DFT results

DFT-PBE run on hcp Ni, (0001)-oriented surface, film thickness 6.1 Å finished: avg. NN distance r_NN = 2.471 Å, film thickness (nucleus to nucleus) = 4.027 Å, shortest interatomic distance d_min = 2.471 Å
DFT-PBEsol run on orthorhombic intermetallic PdAuSn8 [C222], (010)-oriented surface, film thickness 5.9 Å finished: work function Φ = 4.05 eV